compound, space group, functional, calculated band gap [eV]
cubic double perovskite strontium aluminum tantalate, -, r2SCAN, 4.2
Ra2LaTaO6, I4/m, r2SCAN, 4.0